Computed values

Within r2SCAN+rVV10, TiSeS (R3m) is found to have an average volume per atom of 21.3 A^3/atom.
Ti2IrPdAl2 (P-6m2) was studied in r²SCAN, where its average volume per atom equals 15.0 A^3/atom.